Calculated properties

crystal	space group	case	theory	result
Mg6TiO8	Fm-3m	uniaxial ε_[001] = +1.5%, ε⊥ = 0	r²SCAN+rVV10	calculated Eg 4.06 eV
KLaTi2O6	C2/m	+2% uniaxial strain along [010]	r²SCAN+D3(BJ)-ATM	V/N 17.0 Å^3/atom